Compound, Symmetry, Functional, Remark, Calculated VBM–CBM gap [eV]
MnTi4N5, I4/mmm, HSE06 hybrid DFT, -, 0.00
InIrSe3, C2/m, HSE06 hybrid DFT, -, 0.73
Bi2PoO4Se, P4/mmm, HSE06 hybrid DFT, -, 1.24
Fr2CuBrCl3, I4mm, HSE06 hybrid DFT, -, 0.83
CrTiF6, I4/mmm, HSE06 hybrid DFT, -, 1.74
CaLaYAg, P4mm, r2SCAN meta-GGA, -, 0.00
AuSCl, P-1, HSE06 hybrid DFT, -, 1.04
Ca6AsP2I3, C2/m, HSE06 hybrid DFT, -, 2.29
RbPrHP3O10, P-1, HSE06 hybrid DFT, 4f levels left out, 7.35
Tl2TeCl6, Fm-3m, HSE06 hybrid DFT, -, 3.10
CsNpTiS4, P-1, HSE06 hybrid DFT, -, 2.45
Y6BiSb3As2, C2/m, HSE06 hybrid DFT, -, 0.00